Calculated properties

Co3Pd5 (space group P2/m, no. 10) by MACE-MPA-0 (machine-learned potential) (remark: not the ground state) -> elastic-constant Debye temperature TD 370.8 K
Hf2WPt (space group P4/mmm, no. 123) by GGA-PBEsol -> elastic-constant Debye temperature TD 262.9 K
molybdenum monocarbide (MoC) (space group P63/mmc, no. 194) by r²SCAN -> elastic-constant Debye temperature TD 769.2 K [lab value: MoC (phase not stated): Debye temperature = 620 K]
Rb2GeBr2I2 (space group I4/mmm, no. 139) by r²SCAN -> elastic-constant Debye temperature TD 135.3 K
FeCo2Pb (space group Fm-3m, no. 225) by GGA-PBEsol -> elastic-constant Debye temperature TD 242.3 K
Al3Sb2Se (space group Immm), on the lattice of Sc3Sb2Se by GGA-PBEsol -> elastic-constant Debye temperature TD 314.1 K
Ca4NiS6 (space group R-3c, no. 167) by r²SCAN -> elastic-constant Debye temperature TD 353.4 K
Ta3Rh (space group Cmcm) by GGA-PBEsol -> elastic-constant Debye temperature TD 300.1 K
HfTa2Cu3Zn6 (space group Cmm2, no. 35) by GGA-PBEsol -> elastic-constant Debye temperature TD 307.3 K
AlBAs2 (space group R3m, no. 160) by GGA-PBEsol -> elastic-constant Debye temperature TD 454.5 K
MnZr3O (space group Cmcm, no. 63) by GGA-PBEsol -> elastic-constant Debye temperature TD 456.4 K
Mn2Fe3Co5 (space group P4/mmm, no. 123) by GGA-PBEsol -> elastic-constant Debye temperature TD 603.8 K
ScPb (space group Pnma) by HSE -> elastic-constant Debye temperature TD 201.7 K
Ga4AlP3As2 (space group Imm2) by GFN1-xTB (tight binding) -> elastic-constant Debye temperature TD 348.0 K
BaZnCdGa2 (space group Imm2, no. 44) by r²SCAN -> elastic-constant Debye temperature TD 251.5 K
BaPb2Te3 (space group P-3m1, no. 164) by GGA-PBEsol -> elastic-constant Debye temperature TD 175.3 K
HfWTi2Si4 (space group Pmm2, no. 25) by HISS -> elastic-constant Debye temperature TD 438.2 K
TaZnAl2 (space group I4/mmm, no. 139) by GGA-PBEsol -> elastic-constant Debye temperature TD 443.9 K
TaAu (space group P4/mmm, no. 123) by r²SCAN -> elastic-constant Debye temperature TD 272.8 K
B4N2PAs (space group Cm, no. 8) by GGA-PBEsol -> elastic-constant Debye temperature TD 969.1 K
HfZrIrCo (space group F-43m) by r²SCAN (remark: not the ground state) -> elastic-constant Debye temperature TD 312.4 K
MoTeSe (space group Pmn21, no. 31) by DFT-LDA -> elastic-constant Debye temperature TD 382.1 K
Ti3Si (space group Fm-3m) by GGA-PBEsol -> elastic-constant Debye temperature TD 388.0 K
Re2GaC (space group P-6m2, no. 187) by PET-OMAD-S (machine-learned potential) -> elastic-constant Debye temperature TD 423.3 K